Calculated properties

HISS run on N_O near the a-HfO2/a-InGa3Zn2O8 interface, interface 1, depth 0.6 Å into a-InGa3Zn2O8, CN(Ga) = 1, CN(Hf) = 1, CN(Zn) = 1 (remark: one site in one model; shallow levels aren't counted; includes a wider rearrangement of the stack; a more oxidized form may be more stable) finished: lowest-formation-energy charge state with the Fermi level at the valence band edge of amorphous InGa3Zn2O8 = 5 e, most stable charge state when EF lies at the CBM of a-InGa3Zn2O8 = -1 e